crystal  symmetry  case  theory  result
Zn6Pt3Ba2  P31m, trigonal  neutral Zn interstitial (Zn_{i}), 33-atom cell  DFT-PBEsol  N(E) within ~0.4 eV of EF 0.383 states/eV per atom
MgIn5O8  F-43m  -  DFT-r2SCAN  N(E) within ~0.4 eV of EF 0.077 states/eV per atom
Bi2SnZn  I-42d, tetragonal  In substitutional on Sn (InSn), 1 in 8  DFT-HSE06  N(E) within ~0.4 eV of EF 0.148 states/eV per atom
PbTi8O9  R3m, rhombohedral  far pair  HISS  N(E) within ~0.4 eV of EF 0.188 states/eV per atom
GaCo2W  P4/mmm, tetragonal  neutral antisite Ga on the W sublattice (GaW), 32-atom cell  DFT-HSE06  N(E) within ~0.4 eV of EF 0.299 states/eV per atom
Al4Ga2N5P  P3m1, trigonal  -  DFT-r2SCAN  N(E) within ~0.4 eV of EF 0.042 states/eV per atom
MgInAl  I4mm  -  MN15-L  N(E) within ~0.4 eV of EF 0.441 states/eV per atom
Ni2Pd3CoFe6  P4mm, tetragonal  Cu substitutional on Pd (CuPd) (site 3 of 3), 16.7% Cu  vdW-DF2  N(E) within ~0.4 eV of EF 0.952 states/eV per atom; spin polarisation near the Fermi level -56.31 %; net magnetic moment of the simulation cell (spin only) 39.45 μ_B; largest single-site spin moment (m_max) 2.743 μ_B
Fe2AlSi  P4/mmm  Cu substituting for Fe, 1 in 16  DFT-r2SCAN  N(E) within ~0.4 eV of EF 0.632 states/eV per atom
Mo9NiSi6  C2  neutral Si vacancy (next to 8 Mo and 2 Si), 32-atom cell  DFT-PBEsol  N(E) within ~0.4 eV of EF 0.623 states/eV per atom
NiBaGe  Pnma, orthorhombic  Sb substitutional on Ge (SbGe), 1 in 8  vdW-DF2  N(E) within ~0.4 eV of EF 0.611 states/eV per atom
Ba5Al5P  P-6m2  -  BEEF-vdW  N(E) within ~0.4 eV of EF 0.422 states/eV per atom